crystal & symmetry & functional & remark & formation energy referenced to the Fm-3m phases of MnNi2In and ReNi2In [meV per atom] \\
\hline
MnReNi4In2 & P4/mmm & r²SCAN & doubtful: it includes the strain energy of another functional's geometry & -21.32 \\